DFT results

Formula  Symmetry  Functional  Remark  Energy of mixing from PdSe2 and PdS2 in the Pa-3 structure [meV/atom]
Pd4S3Se5  R3  TPSS  doubtful: it includes the strain energy of another functional's geometry  18.43